DFT results

1. B3 aluminum phosphide: a model fitted to full electron-phonon transport (PBEsol, on bands fitted to HSE06's, with spin-orbit coupling) peak thermoelectric power factor for hole doping 26 μW/(cm K²)
2. zinc-blende aluminum arsenide: a model fitted to full electron-phonon transport (PBEsol, on bands fitted to HSE06's, with spin-orbit coupling) peak thermoelectric power factor for hole doping 17 μW/(cm K²)
3. Ag2SiTe2Se [Cmc21]: a model fitted to full electron-phonon transport (PBEsol, on bands fitted to HSE06's, with spin-orbit coupling) peak thermoelectric power factor for hole doping 10 μW/(cm K²)
4. zinc-blende beryllium polonide: a model fitted to full electron-phonon transport (PBEsol, on bands fitted to HSE06's, with spin-orbit coupling) peak thermoelectric power factor for hole doping 30 μW/(cm K²)